[PET-OMAD-S (machine-learned potential)] CdHgSTe (P3m1): atomic volume = 29.5 A^3/atom
[r²SCAN] Al2RhIr (P4/mmm), neutral antisite Al on the Rh sublattice (Al_Rh), supercell of 32 atoms: electronic DOS in a window of about ±0.4 eV centered on the Fermi energy = 0.298 states/eV per atom
[PET-MAD-S 1.6+D3(BJ) (machine-learned potential)] ordered Sc0.5In0.125Ga0.25Al0.125N (Cm): Hill-averaged shear modulus GH = 132.1 GPa, Young's modulus (Voigt–Reuss–Hill average) = 328.3 GPa, largest normal-mode wavenumber at the simulation cell's Brillouin-zone center = 726.4 1/cm, formation energy referenced to the Cm phases of Sc4In3AlN8 and Sc4Ga3AlN8 = 6.437 meV atom⁻¹, ν_VRH = 0.243, longitudinal acoustic velocity (polycrystalline average) = 8.273 km s⁻¹
[MACE-MPA-0 (machine-learned potential)] YScAl4N6 (Cm), Ge substituting for N (site 2 of 4), 1 in 18: energy of substitution = 6.14 eV